{"compound": "ordered BaScCuTe1.5Se1.5", "space_group": "Cm", "method": "BEEF-vdW", "remark": "doubtful: it includes the strain energy of another functional's geometry", "mixing energy relative to BaScCuTe3 and BaScCuSe3 in the Cmcm structure [meV atom⁻¹]": 21.22}